Computed values

[RPBE//rev-vdW-DF2] H-transfer step from adsorbed CH₂CNHCH₂ to the Ru(0001) surface, CH₂CNHCH₂* → CH₂CNHCH* + H* (remark: not checked against measurements): reaction energy (each species adsorbed separately) = -0.04 eV
[rev-vdW-DF2] reaction N2* → 2 N* on Si-terminated hexagonal MoSi2(10-11) (remark: not checked against measurements; the surface itself rearranges): reaction energy (each species adsorbed separately) = -0.85 eV
[r2SCAN+rVV10] AlN(0001), with NH2 on three in four of the top Al atoms and NH3 on the rest, reaction N-H* + Ru(acac)3 → N-Ru(acac)2* + Hacac (Ru(acac)3 = tris(acetylacetonato)ruthenium), 1.00 nm² cell (remark: not checked against measurements; the polar slab has an unscreened field): reaction energy (from the separated reactants to the adsorbed products) = 0.10 eV, reaction energy (from the separated reactants to the separated products) = 0.64 eV, desorption energy of the gaseous product = 0.53 eV
[RPBE//rev-vdW-DF2] breakdown of CHCHCHCC already adsorbed on copper (111) into CHCHCC* and CH* (remark: not checked against measurements): reaction energy (each species adsorbed separately) = 1.57 eV
[rev-vdW-DF2] splitting of surface-bound CH₃CHCH₂ into surface-bound CH₂CHCH₂ and H on the Co/Si-terminated (100) face of CoSi already carrying 15.4 adsorbed silicon atoms per square nanometer, 1.17 nm² cell (remark: not checked against measurements; the surface itself rearranges; the layer rearranges into a higher form than its reference, and a lower one may exist): reaction energy (each species adsorbed separately) = -0.04 eV
[RPBE//r2SCAN+rVV10] TiN(111), with a full layer of O in the places of the next N, and H on one O in three, reaction Mo(cht)(CO)3 → Mo(cht)(CO)2* + CO (Mo(cht)(CO)3 = tricarbonyl(cycloheptatriene)molybdenum), 0.93 nm² cell (remark: not checked against measurements): reaction energy (from the separated reactants to the adsorbed products) = 2.13 eV, reaction energy (from the separated reactants to the separated products) = 2.03 eV, desorption energy of the gaseous product = -0.10 eV
[optB88-vdW//rev-vdW-DF2] reaction cyclo[CCCHCHCH]* → CCHCHCHC* on Mo(110) precovered with 10.7 O per nm², 1.12 nm² cell (remark: not checked against measurements; the layer rearranges into a higher form than its reference, and a lower one may exist; the layer has a lower arrangement that the search missed): reaction energy (each species adsorbed separately) = -0.24 eV
[optB88-vdW//rev-vdW-DF2] reaction CoCl* → Co* + Cl* on Si-terminated CoSi2(111) precovered with 2.7 Co per nm², 1.12 nm² cell (remark: this method puts whole depositions too far uphill; the program warned about an electronic state): reaction energy (each species adsorbed separately) = 0.03 eV
[rev-vdW-DF2] elementary step CHNC(CH₃)NC* → CH₃C(N)NC* + CH* on CoAl(110) with mixed Al/Co termination (remark: not checked against measurements; the program warned about an electronic state): reaction energy (each species adsorbed separately) = -0.60 eV
[r2SCAN+rVV10//rev-vdW-DF2] the reaction B2* → 2 B* on Si-terminated NiSi2(111) (remark: not checked against measurements): reaction energy (each species adsorbed separately) = 1.49 eV
[r2SCAN+rVV10//rev-vdW-DF2] the reaction TiBr2* + H* → TiBr* + HBr* on Si-terminated C49-TiSi2(021) (axes a < c < b) (remark: this method puts whole depositions too far uphill): reaction energy (each species adsorbed separately) = 1.60 eV
[ωB97M-V//r2SCAN+rVV10] F-terminated Si(100)-(2×1), one F per dimer atom, etch step (*Ge)2SiF2 + F2(g) → (*Ge)SiF3 + *GeF (F2 breaking the Si-Ge back bond; once the site has reacted with 1 F2; Ge in place of three of the site's Si neighbours), 1.18 nm² cell (remark: not checked against measurements): reaction energy (from the separated reactants to the product, at the best site found) = -7.28 eV
[optB88-vdW//rev-vdW-DF2] the reaction Al(CH3)ClF* → Al(CH3)Cl* + F* on Al-terminated RuAl(100) (remark: this method puts whole depositions too far uphill): reaction energy (each species adsorbed separately) = 0.73 eV
[r2SCAN+rVV10] amorphous SiO₂ with 4.1 OH per 100 Å² of surface, reaction [C4H12NSi]* + Mo(CO)6 → [C4H12NSi]Mo(CO)5* + CO at a full inhibitor layer of bis(dimethylamino)dimethylsilane (bound by SiMe2(NMe2)2 + H* → SiC4H12N* + C2H7N; 2.1 per nm²), less one molecule per cell,, 1.45 nm² cell (remark: not checked against measurements; one patch of a glass that a learned potential made; the reference layer relaxed to a lower form; the slab has a lower form): reaction energy (from the separated reactants to the adsorbed products) = 0.34 eV, reaction energy (from the separated reactants to the separated products) = 0.52 eV
[r2SCAN+rVV10//rev-vdW-DF2] conversion of Si₂H₆* + F* into SiH₃SiH₂* + HF* on the Si-terminated PtSi(011) slab (bulk cell with b < a < c) (remark: not checked against measurements): reaction energy (each species adsorbed separately) = 0.88 eV
[r2SCAN+rVV10] bare W(110) slab, reaction [S]* + HfCp2Cl2 → Cl* + [S]Hf(C5H5)2Cl* (HfCp2Cl2 = dichlorobis(cyclopentadienyl)hafnium) at a full inhibitor layer of butanethiol (bound by BuSH → C4H9* + S* + ½ H2; 2.7 per nm²), 1.48 nm² cell (remark: not checked against measurements): reaction energy (from the separated reactants to the adsorbed products) = 0.29 eV